Simulation summary

- gallium(III) phosphide, complex formed by a magnesium-for-gallium substitution and a missing phosphorus atom (Mg_Ga–v_P), ground-state configuration in each charge state: DD-r2SCAN (remark: not checked against measurements) trap level Et − Ev (0/-) 1.40 eV, rate of change with pressure of ET − EV for the (0/-1) level -33 meV/GPa, d[EC − ε(0/-1)]/dP 15 meV/GPa
- the aqueous cleavage of the Si-O bond of Si(OH)3-OAl(OH)2(H2O) (a cluster model of a silicate of Al) by HF, 3 further explicit waters, etchant at 1 mol/L, associative path: PBE0-D3(BJ)/SMD//B3LYP-D4 (remark: this method missed its lab check; the change with temperature is unreliable; the metal has fewer neighbors than in many solids, so may react far more easily than its film; the metal may hold too few waters; forms with a further bridge, which can be much lower, were left out) log10(k_Eyring/s⁻¹) per bond at 80 °C with 1 mol/L etchant 4.4